Calculated properties

formula & symmetry & system & method & remark & result \\
\hline
MnFe2Ni & P3m1, #156 & (11-20)-oriented surface, 4.9 Å thick film & r²SCAN & - & density of states within about 0.2 eV of the Fermi level 0.699 states/eV per atom; spin polarisation near the Fermi level -50.51 %; largest spin moment on one atom 4.208 μB \\
LaRhGa3 & I4mm, #107 & - & r²SCAN & - & density of states within about 0.2 eV of the Fermi level 0.561 states/eV per atom \\
Ag5Cu & P-3m1, #164 & (11-20)-oriented surface, 8.5 Å thick film & r²SCAN & doubtful & density of states within about 0.2 eV of the Fermi level 0.205 states/eV per atom \\
HfTiMnRh & - & slab model of the (110) surface, thickness ≈ 9 Å, Co substituted for the outermost Mn & r²SCAN & doubtful: a missing or small moment may come from starting with too little spin, or none & density of states within about 0.2 eV of the Fermi level 0.391 states/eV per atom \\
Y2PdSe & R-3m, #166 & (11-20)-oriented surface, 3.9 Å thick film & r²SCAN & - & density of states within about 0.2 eV of the Fermi level 0.448 states/eV per atom \\
Ca4Sb2N & - & slab model of the (100) surface, around 10 Å in thickness, indices relative to the ordered structure's axes & GGA-PBEsol & - & density of states within about 0.2 eV of the Fermi level 0.961 states/eV per atom \\
V5Al2 & C2/m & (100) surface, 9.1 Å film & DFT-LDA & - & density of states within about 0.2 eV of the Fermi level 1.035 states/eV per atom \\
BaMg3 & P63/mmc & - & DFT-LDA & - & density of states within about 0.2 eV of the Fermi level 1.037 states/eV per atom \\